{"compound": "amorphous ZrO2 on amorphous Al2O3", "system": "Zr atom (bonded to 6 O at 1.98 to 2.79 Å; 2.3 Å from the defect's centre; 1.7 Å into the amorphous ZrO2 from the interface) at an O vacancy (charge +2; 1.8 Å into the amorphous ZrO2 from the interface) in a stack", "method": "r²SCAN ΔSCF on HSE06 geometries", "remark": "atoms' shifts narrowly missed their lab check; one small model of the interface; includes a wider rearrangement of the stack", "core-level Zr 3d binding-energy shift (relative to the mean line inside the amorphous ZrO2 without the defect) [eV]": 0.67}
{"compound": "tetragonal zirconium orthosilicate", "space_group": "I4_1/amd", "system": "F_O-V_O associate, charge -1, atom: Zr with 6 O at 2.12 to 2.30 Å and 1 F at 2.28 Å, 2.3 Å from the defect", "method": "PBEsol ΔSCF on r²SCAN geometries", "remark": "such values missed their lab check, which had only other elements; less sure, as charge may have moved towards the hole", "core-level Zr 3d binding-energy shift (relative to the perfect crystal) [eV]": -1.39}
{"compound": "monoclinic zirconium dioxide", "system": "Os_Zr defect, charge -2, atom: Zr with 7 O at 2.03 to 2.45 Å and 1 Os at 2.79 Å, 2.8 Å from the defect", "method": "HSE06 ΔSCF on r²SCAN geometries", "remark": "such values missed their lab check, which had only other elements", "core-level Zr 3d binding-energy shift (relative to the perfect crystal) [eV]": -1.09}
{"compound": "sapphire (aluminum oxide)", "system": "Zr_Al-Zr_Al associate, charge 0, atom: Zr with 6 O at 2.07 to 2.17 Å and 1 Zr at 2.61 Å, part of the defect", "method": "PBEsol ΔSCF on r²SCAN geometries", "remark": "such values missed their lab check, which had only other elements; the ground state's spin is unsure; less sure, as charge may have moved towards the hole", "core-level Zr 3d binding-energy shift (relative to Zr on Al's site at charge +1) [eV]": -2.99}